Relaxed structures from a DFT study of MeOH adsorbed on bare Re(0001)

They can include metastable forms and reference structures, such as a clean host or a free molecule. Learned potentials proposed many of the starting structures, and made any amorphous part.

A slab (CH4ORe64), relaxed in r2SCAN+rVV10 with the first 32 atoms held:
70
Lattice="11.0061 0 0 -5.503 9.5315 0 0 0 24" pbc="T T F"
Re 0 1.589 5
Re 2.752 1.589 5
Re 5.503 1.589 5
Re 8.255 1.589 5
Re -1.376 3.971 5
Re 1.376 3.971 5
Re 4.127 3.971 5
Re 6.879 3.971 5
Re -2.752 6.354 5
Re 0 6.354 5
Re 2.752 6.354 5
Re 5.503 6.354 5
Re -4.127 8.737 5
Re -1.376 8.737 5
Re 1.376 8.737 5
Re 4.127 8.737 5
Re 1.376 0.794 7.226
Re 4.127 0.794 7.226
Re 6.879 0.794 7.226
Re 9.63 0.794 7.226
Re 0 3.177 7.226
Re 2.752 3.177 7.226
Re 5.503 3.177 7.226
Re 8.255 3.177 7.226
Re -1.376 5.56 7.226
Re 1.376 5.56 7.226
Re 4.127 5.56 7.226
Re 6.879 5.56 7.226
Re -2.752 7.943 7.226
Re 0 7.943 7.226
Re 2.752 7.943 7.226
Re 5.503 7.943 7.226
Re 0.008 1.584 9.526
Re 2.739 1.585 9.526
Re 5.502 1.59 9.513
Re 8.251 1.589 9.513
Re -1.379 3.975 9.512
Re 1.373 3.975 9.513
Re 4.125 3.976 9.514
Re 6.875 3.974 9.519
Re -2.754 6.354 9.513
Re -0.003 6.356 9.52
Re 2.748 6.356 9.519
Re 5.498 6.354 9.514
Re -4.13 8.748 9.525
Re -1.378 8.737 9.515
Re 1.373 8.739 9.519
Re 4.122 8.736 9.513
Re 4.143 0.796 11.595
Re 6.879 0.794 11.61
Re 9.616 0.798 11.594
Re -0.01 3.193 11.595
Re 2.761 3.188 11.596
Re 5.501 3.178 11.608
Re 8.255 3.179 11.606
Re -1.374 5.559 11.611
Re 1.377 5.557 11.61
Re 4.125 5.559 11.614
Re 6.879 5.558 11.609
Re -2.744 7.928 11.595
Re 0.001 7.942 11.606
Re 2.754 7.941 11.607
Re 5.5 7.928 11.593
Re 1.376 0.793 11.675
O 1.299 0.836 13.961
H 1.227 1.78 14.16
H 3.303 0.677 14.554
H -3.173 8.716 14.557
C 2.324 0.249 14.787
H 2.072 0.405 15.836

A slab (CH4ORe64), relaxed in r2SCAN+rVV10 with the first 32 atoms held:
70
Lattice="11.0061 0 0 -5.503 9.5315 0 0 0 24" pbc="T T F"
Re 0 1.589 5
Re 2.752 1.589 5
Re 5.503 1.589 5
Re 8.255 1.589 5
Re -1.376 3.971 5
Re 1.376 3.971 5
Re 4.127 3.971 5
Re 6.879 3.971 5
Re -2.752 6.354 5
Re 0 6.354 5
Re 2.752 6.354 5
Re 5.503 6.354 5
Re -4.127 8.737 5
Re -1.376 8.737 5
Re 1.376 8.737 5
Re 4.127 8.737 5
Re 1.376 0.794 7.226
Re 4.127 0.794 7.226
Re 6.879 0.794 7.226
Re 9.63 0.794 7.226
Re 0 3.177 7.226
Re 2.752 3.177 7.226
Re 5.503 3.177 7.226
Re 8.255 3.177 7.226
Re -1.376 5.56 7.226
Re 1.376 5.56 7.226
Re 4.127 5.56 7.226
Re 6.879 5.56 7.226
Re -2.752 7.943 7.226
Re 0 7.943 7.226
Re 2.752 7.943 7.226
Re 5.503 7.943 7.226
Re 0.006 1.585 9.523
Re 2.738 1.583 9.53
Re 5.502 1.589 9.514
Re 8.25 1.589 9.511
Re -1.377 3.975 9.512
Re 1.373 3.975 9.513
Re 4.125 3.974 9.514
Re 6.876 3.973 9.519
Re -2.752 6.355 9.512
Re -0.002 6.355 9.519
Re 2.749 6.355 9.52
Re 5.499 6.353 9.512
Re -1.376 8.737 9.515
Re 1.373 8.738 9.519
Re 4.123 8.736 9.513
Re -4.13 8.75 9.526
Re 4.146 0.797 11.598
Re 6.879 0.794 11.609
Re 9.616 0.795 11.593
Re -0.004 3.187 11.595
Re 2.767 3.191 11.595
Re 5.503 3.177 11.61
Re 8.255 3.176 11.605
Re -1.375 5.56 11.609
Re 1.379 5.558 11.608
Re 4.127 5.561 11.615
Re 6.88 5.559 11.606
Re -2.743 7.932 11.594
Re 0.001 7.942 11.608
Re 2.753 7.941 11.61
Re 5.498 7.928 11.592
Re 1.371 0.791 11.677
O 1.395 0.868 13.964
H 2.229 1.321 14.151
H -3.408 8.518 14.567
H 5.834 8.765 14.551
C -4.213 9.223 14.79
H -4.191 9.519 15.84

A slab (CH4ORe64), relaxed in r2SCAN+rVV10 with the first 32 atoms held:
70
Lattice="11.0061 0 0 -5.503 9.5315 0 0 0 24" pbc="T T F"
Re 0 1.589 5
Re 2.752 1.589 5
Re 5.503 1.589 5
Re 8.255 1.589 5
Re -1.376 3.971 5
Re 1.376 3.971 5
Re 4.127 3.971 5
Re 6.879 3.971 5
Re -2.752 6.354 5
Re 0 6.354 5
Re 2.752 6.354 5
Re 5.503 6.354 5
Re -4.127 8.737 5
Re -1.376 8.737 5
Re 1.376 8.737 5
Re 4.127 8.737 5
Re 1.376 0.794 7.226
Re 4.127 0.794 7.226
Re 6.879 0.794 7.226
Re 9.63 0.794 7.226
Re 0 3.177 7.226
Re 2.752 3.177 7.226
Re 5.503 3.177 7.226
Re 8.255 3.177 7.226
Re -1.376 5.56 7.226
Re 1.376 5.56 7.226
Re 4.127 5.56 7.226
Re 6.879 5.56 7.226
Re -2.752 7.943 7.226
Re 0 7.943 7.226
Re 2.752 7.943 7.226
Re 5.503 7.943 7.226
Re -0.002 1.599 9.524
Re 2.752 1.589 9.516
Re 5.501 1.59 9.519
Re 8.251 1.587 9.512
Re -1.368 3.968 9.525
Re 1.363 3.967 9.528
Re 4.126 3.972 9.514
Re 6.875 3.972 9.512
Re -2.754 6.358 9.513
Re -0.001 6.358 9.513
Re 2.75 6.358 9.513
Re 5.5 6.356 9.519
Re -4.128 8.738 9.514
Re -1.378 8.738 9.519
Re 1.373 8.738 9.52
Re 4.124 8.736 9.514
Re 1.382 0.781 11.595
Re 4.13 0.793 11.606
Re 6.882 0.793 11.608
Re 9.627 0.778 11.592
Re 2.766 3.18 11.597
Re 5.504 3.177 11.61
Re 8.239 3.18 11.592
Re -1.382 5.572 11.597
Re 1.389 5.574 11.594
Re 4.128 5.562 11.608
Re 6.881 5.56 11.607
Re -2.749 7.941 11.61
Re 0.003 7.94 11.61
Re 2.751 7.943 11.615
Re 5.504 7.94 11.609
Re -0.003 3.175 11.674
O 0.083 3.216 13.959
H 0.168 4.159 14.159
H 10.037 1.578 14.556
H 9.084 3.082 14.556
C -0.948 2.642 14.787
H -0.692 2.793 15.836

A slab (CH4ORe64), relaxed in rev-vdW-DF2 with the first 32 atoms held:
70
Lattice="11.06 0 0 -5.53 9.5782 0 0 0 24.1176" pbc="T T F"
Re 0 1.597 5.024
Re 2.765 1.597 5.024
Re 5.53 1.597 5.024
Re 8.295 1.597 5.024
Re -1.383 3.99 5.024
Re 1.383 3.99 5.024
Re 4.147 3.99 5.024
Re 6.913 3.99 5.024
Re -2.766 6.385 5.024
Re 0 6.385 5.024
Re 2.766 6.385 5.024
Re 5.53 6.385 5.024
Re -4.147 8.78 5.024
Re -1.383 8.78 5.024
Re 1.383 8.78 5.024
Re 4.147 8.78 5.024
Re 1.383 0.798 7.261
Re 4.147 0.798 7.261
Re 6.913 0.798 7.261
Re 9.677 0.798 7.261
Re 0 3.193 7.261
Re 2.765 3.193 7.261
Re 5.53 3.193 7.261
Re 8.295 3.193 7.261
Re -1.383 5.587 7.261
Re 1.383 5.587 7.261
Re 4.147 5.587 7.261
Re 6.913 5.587 7.261
Re -2.766 7.982 7.261
Re 0 7.982 7.261
Re 2.765 7.982 7.261
Re 5.53 7.982 7.261
Re 0.01 1.591 9.569
Re 2.754 1.592 9.569
Re 5.53 1.597 9.557
Re 8.293 1.596 9.557
Re -1.384 3.994 9.556
Re 1.382 3.993 9.558
Re 4.147 3.994 9.558
Re 6.91 3.992 9.562
Re -2.766 6.385 9.557
Re -0.001 6.386 9.563
Re 2.763 6.386 9.563
Re 5.527 6.385 9.558
Re -4.149 8.79 9.567
Re -1.383 8.78 9.559
Re 1.381 8.781 9.562
Re 4.145 8.779 9.557
Re 9.665 0.801 11.65
Re 5.528 7.967 11.65
Re 1.386 0.795 11.725
Re 4.166 0.799 11.651
Re 6.915 0.797 11.665
Re -0.008 3.208 11.651
Re 2.775 3.203 11.653
Re 5.529 3.192 11.663
Re 8.297 3.194 11.661
Re -1.38 5.585 11.666
Re 1.385 5.584 11.665
Re 4.147 5.586 11.669
Re 6.914 5.585 11.663
Re -2.755 7.966 11.651
Re 0.002 7.98 11.662
Re 2.769 7.98 11.663
O 1.29 0.863 14.027
H 1.204 1.823 14.197
H 3.306 0.746 14.639
H -3.185 8.81 14.679
C 2.323 0.31 14.879
H 2.059 0.494 15.93

A slab (CH4ORe64), relaxed in vdW-DF2 with the first 32 atoms held:
70
Lattice="11.3362 0 0 -5.6681 9.8175 0 0 0 24.72" pbc="T T F"
Re 0 1.637 5.15
Re 2.835 1.637 5.15
Re 5.668 1.637 5.15
Re 8.503 1.637 5.15
Re -1.417 4.09 5.15
Re 1.417 4.09 5.15
Re 4.251 4.09 5.15
Re 7.085 4.09 5.15
Re -2.835 6.545 5.15
Re 0 6.545 5.15
Re 2.835 6.545 5.15
Re 5.668 6.545 5.15
Re -4.251 8.999 5.15
Re -1.417 8.999 5.15
Re 1.417 8.999 5.15
Re 4.251 8.999 5.15
Re 1.417 0.818 7.443
Re 4.251 0.818 7.443
Re 7.085 0.818 7.443
Re 9.919 0.818 7.443
Re 0 3.272 7.443
Re 2.835 3.272 7.443
Re 5.668 3.272 7.443
Re 8.503 3.272 7.443
Re -1.417 5.727 7.443
Re 1.417 5.727 7.443
Re 4.251 5.727 7.443
Re 7.085 5.727 7.443
Re -2.835 8.181 7.443
Re 0 8.181 7.443
Re 2.835 8.181 7.443
Re 5.668 8.181 7.443
Re 0.011 1.63 9.816
Re 2.822 1.631 9.816
Re 5.668 1.637 9.801
Re 8.501 1.636 9.801
Re -1.419 4.093 9.8
Re 1.416 4.093 9.801
Re 4.25 4.094 9.802
Re 7.083 4.092 9.806
Re -2.835 6.545 9.801
Re -0.001 6.546 9.806
Re 2.832 6.546 9.807
Re 5.665 6.545 9.802
Re -4.253 9.012 9.814
Re -1.418 8.999 9.803
Re 1.416 9 9.806
Re 4.248 8.998 9.801
Re 4.271 0.819 11.944
Re 9.905 0.822 11.942
Re -0.009 3.289 11.943
Re 2.845 3.284 11.945
Re -2.824 8.165 11.944
Re 5.665 8.165 11.943
Re 1.421 0.815 12.018
Re 7.087 0.817 11.957
Re 5.668 3.272 11.955
Re 8.504 3.273 11.954
Re -1.414 5.725 11.958
Re 1.42 5.724 11.957
Re 4.251 5.725 11.961
Re 7.087 5.724 11.955
Re 0.002 8.179 11.954
Re 2.838 8.179 11.955
O 1.28 0.87 14.45
H 1.101 1.806 14.653
H -3.234 9.132 15.144
H 3.266 0.892 15.191
C 2.322 0.373 15.366
H 1.985 0.511 16.393

A slab (CH4ORe64), relaxed in RPBE with the first 32 atoms held:
70
Lattice="11.1348 0 0 -5.5674 9.643 0 0 0 24.2808" pbc="T T F"
Re 0 1.608 5.059
Re 2.784 1.608 5.059
Re 5.567 1.608 5.059
Re 8.352 1.608 5.059
Re -1.392 4.018 5.059
Re 1.392 4.018 5.059
Re 4.175 4.018 5.059
Re 6.96 4.018 5.059
Re -2.784 6.428 5.059
Re 0 6.428 5.059
Re 2.784 6.428 5.059
Re 5.567 6.428 5.059
Re -4.175 8.839 5.059
Re -1.392 8.839 5.059
Re 1.392 8.839 5.059
Re 4.175 8.839 5.059
Re 1.392 0.803 7.311
Re 4.175 0.803 7.311
Re 6.96 0.803 7.311
Re 9.743 0.803 7.311
Re 0 3.214 7.311
Re 2.784 3.214 7.311
Re 5.567 3.214 7.311
Re 8.352 3.214 7.311
Re -1.392 5.625 7.311
Re 1.392 5.625 7.311
Re 4.175 5.625 7.311
Re 6.96 5.625 7.311
Re -2.784 8.036 7.311
Re 0 8.036 7.311
Re 2.784 8.036 7.311
Re 5.567 8.036 7.311
Re 0.01 1.601 9.639
Re 2.772 1.602 9.639
Re 5.567 1.607 9.622
Re 8.35 1.606 9.622
Re -1.393 4.02 9.62
Re 1.391 4.02 9.623
Re 4.174 4.02 9.623
Re 6.957 4.019 9.628
Re -2.785 6.428 9.622
Re -0.001 6.429 9.628
Re 2.782 6.429 9.628
Re 5.565 6.428 9.623
Re -4.177 8.85 9.637
Re -1.393 8.839 9.625
Re 1.391 8.84 9.628
Re 4.173 8.838 9.622
Re 4.192 0.803 11.729
Re 6.96 0.803 11.739
Re 9.731 0.806 11.726
Re -0.008 3.229 11.727
Re 2.793 3.224 11.73
Re 5.566 3.213 11.738
Re 8.354 3.215 11.736
Re -1.39 5.624 11.74
Re 1.394 5.622 11.741
Re 4.175 5.623 11.744
Re 6.961 5.623 11.738
Re -2.774 8.022 11.728
Re 0.002 8.034 11.738
Re 2.787 8.033 11.738
Re 5.565 8.021 11.726
Re 1.395 0.801 11.811
O 1.24 0.906 14.246
H 1.245 1.873 14.366
H 3.196 0.669 15.027
H -3.441 8.875 15.04
C 2.169 0.314 15.197
H 1.845 0.553 16.221
